DFT results

Crystal	Symmetry	Theory	Result
Br6Ge2KTl	R3, No. 146	DFT-r2SCAN	ΔEf -1.1 eV/atom
SrAu2SiS3Se	P1	PET-MAD-S 1.6 (machine-learned potential)	volume 25 A^3/atom